Relaxed structures from a DFT study of Ir at the coincidence interface of Cu(111) with N-terminated TiN(111)

They can include metastable forms and reference structures, such as a clean host or a free molecule. Learned potentials proposed many of the starting structures, and made any amorphous part.

A slab (Cu84IrN36Ti27), relaxed in r2SCAN with the first 30 atoms held:
148
Lattice="7.5849 4.3791 0 -7.5849 4.3791 0 0 0 34.14" pbc="T T F"
Ti -0.851 1.46 12.562
Ti -3.37 2.925 12.562
Ti 1.687 2.925 12.562
Ti -5.908 4.39 12.562
Ti -0.851 4.39 12.562
Ti 4.206 4.39 12.562
Ti -3.38 5.839 12.562
Ti 1.677 5.839 12.562
Ti -0.842 7.304 12.562
N -5.062 2.925 13.506
N -0.005 2.925 13.506
N 5.052 2.925 13.506
N -0.005 0.006 13.638
N -2.534 1.465 13.649
N 2.523 1.465 13.649
N -2.534 4.385 13.638
N 2.523 4.385 13.638
N -0.005 5.844 13.649
Cu -1.256 0.756 15.253
Cu -2.558 2.927 15.253
Cu 2.499 2.927 15.253
Cu -6.316 5.093 15.253
Cu -3.784 5.134 15.253
Cu -1.259 5.093 15.253
Cu 1.273 5.135 15.253
Cu 3.798 5.093 15.253
Cu -0.029 7.306 15.253
Cu -5.062 2.925 15.401
Cu -0.005 2.925 15.401
Cu 5.052 2.925 15.401
Ir 1.681 2.925 5.54
N -0.05 2.925 6.368
N 2.547 4.424 6.37
N -5.038 5.805 6.37
N 0.009 0.027 6.511
N -2.531 1.463 6.5
N -5.063 2.925 6.5
N 5.026 2.925 6.511
N -2.531 4.387 6.5
N 0.008 5.822 6.511
Ti -1.692 2.925 7.328
Ti -4.216 4.382 7.329
Ti 5.89 4.393 7.332
Ti -1.695 5.835 7.333
Ti 3.368 5.846 7.329
Ti 0.849 7.304 7.333
Ti 0.803 1.403 7.45
Ti 0.803 4.446 7.45
Ti 3.438 2.925 7.45
N -0.841 1.464 8.809
N -3.375 2.925 8.79
N 1.682 2.925 8.821
N -5.909 4.392 8.809
N -0.84 4.386 8.809
N 4.206 4.379 8.809
N 1.676 5.837 8.809
N -3.379 5.85 8.809
N -0.846 7.304 8.831
Ti 2.521 1.47 10.024
Ti 0.002 2.924 10.023
Ti 5.059 2.924 10.008
Ti -2.53 4.39 9.999
Ti 2.52 4.379 10.023
Ti 7.577 4.377 10.007
Ti -0.007 5.85 10.007
Ti 5.056 5.838 9.999
Ti 2.518 7.303 10
N 0.837 1.464 11.241
N -1.693 2.924 11.231
N 3.368 2.924 11.241
N -4.217 4.38 11.231
N 0.837 4.385 11.241
N 5.893 4.386 11.24
N -1.691 5.842 11.24
N 3.369 5.847 11.231
N 0.84 7.303 11.24
Cu -0.005 0.006 17.307
Cu -2.533 4.385 17.307
Cu 2.523 4.385 17.307
Cu -1.282 2.196 17.353
Cu 1.265 2.184 17.354
Cu 3.775 2.196 17.353
Cu -5.054 4.396 17.353
Cu 0.002 4.396 17.353
Cu 5.059 4.396 17.353
Cu -1.263 6.563 17.354
Cu 1.247 6.575 17.353
Cu 3.793 6.564 17.353
Cu -2.534 1.466 19.422
Cu -0.007 1.461 19.408
Cu 2.523 1.466 19.422
Cu -6.329 3.658 19.407
Cu -3.793 3.657 19.407
Cu -1.273 3.658 19.407
Cu 1.264 3.656 19.408
Cu 3.784 3.658 19.407
Cu 6.32 3.657 19.407
Cu -2.535 5.84 19.408
Cu -0.006 5.845 19.422
Cu 2.521 5.84 19.408
Cu -1.267 0.736 21.479
Cu 1.259 0.736 21.479
Cu -5.06 2.926 21.47
Cu -2.532 2.927 21.479
Cu -0.003 2.926 21.47
Cu 2.525 2.927 21.479
Cu 5.053 2.926 21.47
Cu -3.796 5.115 21.479
Cu -1.269 5.115 21.479
Cu 1.261 5.115 21.479
Cu 3.787 5.115 21.48
Cu -0.004 7.306 21.479
Cu -0.004 0.006 23.543
Cu -3.797 2.197 23.542
Cu -1.267 2.197 23.542
Cu 1.26 2.196 23.542
Cu 3.789 2.197 23.542
Cu -5.061 4.385 23.542
Cu -2.533 4.385 23.543
Cu -0.004 4.385 23.542
Cu 2.524 4.386 23.543
Cu 5.053 4.385 23.542
Cu -1.269 6.576 23.542
Cu 1.261 6.576 23.542
Cu -2.529 1.468 25.601
Cu -0.001 1.468 25.602
Cu 2.527 1.468 25.601
Cu -6.322 3.658 25.602
Cu -3.794 3.658 25.602
Cu -1.265 3.658 25.602
Cu 1.263 3.658 25.602
Cu 3.791 3.658 25.602
Cu 6.319 3.658 25.602
Cu -2.53 5.847 25.602
Cu -0.001 5.847 25.601
Cu 2.527 5.847 25.602
Cu -1.267 0.737 27.643
Cu 1.261 0.737 27.643
Cu -5.059 2.927 27.643
Cu -2.531 2.927 27.643
Cu -0.003 2.927 27.643
Cu 2.526 2.927 27.643
Cu 5.054 2.927 27.643
Cu -3.795 5.117 27.643
Cu -1.267 5.116 27.643
Cu 1.261 5.116 27.643
Cu 3.79 5.116 27.643
Cu -0.003 7.306 27.643

A slab (Cu84IrN36Ti27), relaxed in r2SCAN with the first 30 atoms held:
148
Lattice="7.5849 4.3791 0 -7.5849 4.3791 0 0 0 34.14" pbc="T T F"
Ti -0.851 1.46 12.562
Ti -3.37 2.925 12.562
Ti 1.687 2.925 12.562
Ti -5.908 4.39 12.562
Ti -0.851 4.39 12.562
Ti 4.206 4.39 12.562
Ti -3.38 5.839 12.562
Ti 1.677 5.839 12.562
Ti -0.842 7.304 12.562
N -5.062 2.925 13.506
N -0.005 2.925 13.506
N 5.052 2.925 13.506
N -0.005 0.006 13.638
N -2.534 1.465 13.649
N 2.523 1.465 13.649
N -2.534 4.385 13.638
N 2.523 4.385 13.638
N -0.005 5.844 13.649
Cu -1.256 0.756 15.253
Cu -2.558 2.927 15.253
Cu 2.499 2.927 15.253
Cu -6.316 5.093 15.253
Cu -3.784 5.134 15.253
Cu -1.259 5.093 15.253
Cu 1.273 5.135 15.253
Cu 3.798 5.093 15.253
Cu -0.029 7.306 15.253
Cu -5.062 2.925 15.401
Cu -0.005 2.925 15.401
Cu 5.052 2.925 15.401
Ir -4.219 4.384 5.318
N -5.018 3.001 6.398
N -2.621 4.385 6.399
N -5.017 5.768 6.398
N 0.006 0.005 6.476
N -2.539 1.474 6.476
N -0.01 2.916 6.484
N 5.046 2.915 6.476
N 2.534 4.384 6.484
N -0.01 5.853 6.484
Ti 0.818 1.46 7.328
Ti -1.684 2.905 7.327
Ti 3.38 2.94 7.327
Ti 0.838 4.384 7.322
Ti 5.895 4.384 7.323
Ti 3.38 5.829 7.326
Ti -1.684 5.864 7.328
Ti 0.818 7.308 7.326
Ti -4.219 4.384 7.783
N -0.851 1.46 8.783
N -3.369 2.915 8.836
N 1.691 2.909 8.785
N -5.915 4.386 8.836
N -0.866 4.385 8.786
N 4.213 4.386 8.783
N -3.372 5.852 8.837
N 1.689 5.86 8.786
N -0.849 7.308 8.783
Ti 0.007 0.004 9.992
Ti -2.539 1.475 9.992
Ti 0.001 2.933 9.983
Ti 5.046 2.913 9.994
Ti 2.513 4.384 9.982
Ti 0.001 5.834 9.982
Ti 2.51 1.489 10.056
Ti -2.505 4.385 10.056
Ti 2.51 7.28 10.055
N 0.827 1.466 11.242
N -1.684 2.915 11.242
N 3.37 2.935 11.241
N 0.838 4.384 11.23
N 5.894 4.384 11.228
N 3.37 5.834 11.242
N -1.682 5.852 11.242
N 0.828 7.301 11.241
N -4.219 4.384 11.253
Cu -0.006 0.005 17.307
Cu -2.534 4.385 17.307
Cu 2.523 4.385 17.307
Cu -1.282 2.196 17.353
Cu 1.264 2.185 17.354
Cu 3.774 2.196 17.353
Cu -5.055 4.396 17.353
Cu 0.001 4.396 17.353
Cu 5.058 4.396 17.353
Cu -1.264 6.564 17.354
Cu 1.246 6.575 17.353
Cu 3.793 6.564 17.354
Cu -2.535 1.466 19.422
Cu -0.008 1.461 19.408
Cu 2.521 1.466 19.423
Cu -6.331 3.658 19.408
Cu -3.794 3.657 19.408
Cu -1.274 3.658 19.407
Cu 1.262 3.657 19.407
Cu 3.783 3.658 19.407
Cu 6.319 3.657 19.408
Cu -2.537 5.84 19.408
Cu -0.007 5.845 19.423
Cu 2.52 5.84 19.408
Cu -1.269 0.736 21.479
Cu 1.257 0.736 21.479
Cu -5.062 2.926 21.47
Cu -2.534 2.927 21.479
Cu -0.005 2.927 21.47
Cu 2.523 2.927 21.479
Cu 5.051 2.926 21.47
Cu -3.797 5.115 21.479
Cu -1.271 5.115 21.48
Cu 1.259 5.115 21.479
Cu 3.786 5.115 21.479
Cu -0.006 7.306 21.479
Cu -0.007 0.006 23.543
Cu -3.799 2.197 23.542
Cu -1.269 2.197 23.542
Cu 1.257 2.197 23.542
Cu 3.787 2.197 23.542
Cu -5.063 4.385 23.542
Cu -2.535 4.385 23.543
Cu -0.006 4.385 23.542
Cu 2.522 4.386 23.543
Cu 5.05 4.385 23.542
Cu -1.271 6.576 23.542
Cu 1.259 6.576 23.542
Cu -2.532 1.468 25.601
Cu -0.004 1.468 25.602
Cu 2.524 1.468 25.601
Cu -6.325 3.658 25.602
Cu -3.796 3.658 25.602
Cu -1.268 3.658 25.602
Cu 1.26 3.658 25.602
Cu 3.789 3.657 25.602
Cu 6.317 3.658 25.602
Cu -2.532 5.847 25.602
Cu -0.004 5.847 25.601
Cu 2.524 5.847 25.602
Cu -1.27 0.737 27.643
Cu 1.259 0.737 27.643
Cu -5.062 2.927 27.643
Cu -2.534 2.927 27.643
Cu -0.005 2.927 27.643
Cu 2.523 2.927 27.643
Cu 5.051 2.927 27.643
Cu -3.798 5.116 27.643
Cu -1.27 5.116 27.643
Cu 1.258 5.116 27.643
Cu 3.787 5.116 27.643
Cu -0.006 7.306 27.643

A slab (Cu84IrN36Ti27, net moment 1.7 μB), relaxed in r2SCAN with the first 30 atoms held:
148
Lattice="7.5849 4.3791 0 -7.5849 4.3791 0 0 0 34.14" pbc="T T F"
Ti -0.851 1.46 12.562
Ti -3.37 2.925 12.562
Ti 1.687 2.925 12.562
Ti -5.908 4.39 12.562
Ti -0.851 4.39 12.562
Ti 4.206 4.39 12.562
Ti -3.38 5.839 12.562
Ti 1.677 5.839 12.562
Ti -0.842 7.304 12.562
N -5.062 2.925 13.506
N -0.005 2.925 13.506
N 5.052 2.925 13.506
N -0.005 0.006 13.638
N -2.534 1.465 13.649
N 2.523 1.465 13.649
N -2.534 4.385 13.638
N 2.523 4.385 13.638
N -0.005 5.844 13.649
Cu -1.256 0.756 15.253
Cu -2.558 2.927 15.253
Cu 2.499 2.927 15.253
Cu -6.316 5.093 15.253
Cu -3.784 5.134 15.253
Cu -1.259 5.093 15.253
Cu 1.273 5.135 15.253
Cu 3.798 5.093 15.253
Cu -0.029 7.306 15.253
Cu -5.062 2.925 15.401
Cu -0.005 2.925 15.401
Cu 5.052 2.925 15.401
Ir 1.681 2.925 5.494
N -0.066 2.925 6.385
N 2.554 4.438 6.386
N -5.031 5.791 6.386
N 0.005 0.022 6.508
N -2.531 1.462 6.506
N -5.065 2.925 6.506
N 5.033 2.925 6.508
N -2.531 4.388 6.506
N 0.005 5.828 6.508
Ti -1.689 2.925 7.331
Ti -4.219 4.385 7.332
Ti 5.889 4.394 7.33
Ti -1.696 5.834 7.33
Ti 3.366 5.844 7.332
Ti 0.85 7.304 7.33
Ti 0.81 1.417 7.404
Ti 3.422 2.925 7.404
Ti 0.81 4.433 7.404
N -0.842 1.464 8.817
N -3.375 2.925 8.82
N 1.682 2.925 8.819
N -5.908 4.39 8.817
N -0.842 4.386 8.817
N 4.207 4.38 8.817
N -3.379 5.849 8.817
N 1.677 5.839 8.817
N -0.846 7.304 8.836
Ti -2.531 1.463 10
Ti 2.522 1.468 10.016
Ti -5.063 2.924 10.001
Ti 0 2.924 10.016
Ti 5.055 2.924 10.004
Ti -2.531 4.386 9.999
Ti 2.522 4.38 10.015
Ti 7.579 4.381 10.002
Ti -0.006 5.846 10.002
N 0.838 1.464 11.239
N -1.692 2.924 11.233
N 3.368 2.924 11.239
N -4.217 4.382 11.233
N 0.837 4.384 11.239
N 5.894 4.384 11.238
N -1.69 5.843 11.238
N 3.368 5.846 11.233
N 0.839 7.303 11.238
Cu -0.005 0.005 17.307
Cu -2.533 4.385 17.307
Cu 2.523 4.385 17.307
Cu -1.282 2.196 17.353
Cu 1.265 2.184 17.354
Cu 3.775 2.196 17.353
Cu -5.054 4.396 17.353
Cu 0.003 4.396 17.353
Cu 5.059 4.396 17.353
Cu -1.263 6.563 17.354
Cu 1.247 6.575 17.353
Cu 3.793 6.563 17.354
Cu -2.534 1.465 19.422
Cu -0.007 1.46 19.408
Cu 2.523 1.465 19.422
Cu -6.329 3.658 19.407
Cu -3.793 3.656 19.408
Cu -1.272 3.658 19.407
Cu 1.264 3.656 19.408
Cu 3.784 3.658 19.408
Cu 6.32 3.656 19.407
Cu -2.535 5.839 19.408
Cu -0.005 5.844 19.422
Cu 2.522 5.839 19.408
Cu -1.267 0.735 21.479
Cu 1.259 0.735 21.48
Cu -5.06 2.926 21.47
Cu -2.532 2.926 21.479
Cu -0.003 2.926 21.47
Cu 2.525 2.926 21.479
Cu 5.053 2.926 21.47
Cu -3.795 5.115 21.479
Cu -1.269 5.115 21.48
Cu 1.261 5.115 21.479
Cu 3.788 5.114 21.48
Cu -0.003 7.306 21.479
Cu -0.004 0.005 23.543
Cu -3.797 2.196 23.542
Cu -1.267 2.196 23.542
Cu 1.26 2.196 23.542
Cu 3.79 2.196 23.542
Cu -5.06 4.384 23.542
Cu -2.532 4.385 23.543
Cu -0.004 4.385 23.542
Cu 2.524 4.385 23.543
Cu 5.053 4.384 23.542
Cu -1.269 6.575 23.542
Cu 1.261 6.575 23.542
Cu -2.529 1.467 25.601
Cu -0.001 1.467 25.602
Cu 2.527 1.467 25.601
Cu -6.322 3.656 25.602
Cu -3.794 3.656 25.602
Cu -1.265 3.656 25.602
Cu 1.263 3.656 25.602
Cu 3.791 3.656 25.602
Cu 6.319 3.656 25.602
Cu -2.529 5.846 25.602
Cu -0.001 5.846 25.601
Cu 2.527 5.846 25.602
Cu -1.267 0.736 27.643
Cu 1.261 0.736 27.643
Cu -5.059 2.926 27.643
Cu -2.531 2.926 27.643
Cu -0.003 2.926 27.643
Cu 2.526 2.925 27.643
Cu 5.054 2.925 27.643
Cu -3.795 5.115 27.643
Cu -1.267 5.115 27.643
Cu 1.261 5.115 27.643
Cu 3.79 5.115 27.643
Cu -0.003 7.305 27.643
